Calculated properties

ZrNiSi (space group P63mc), on the lattice of TiNiSi / DFT-r2SCAN / out-of-plane (c-axis) ρλ product: 45.40 10⁻¹⁶ Ω m²
CaZn2Al2 (space group I4/mmm) / DFT-r2SCAN / out-of-plane (c-axis) ρλ product: 12.62 10⁻¹⁶ Ω m²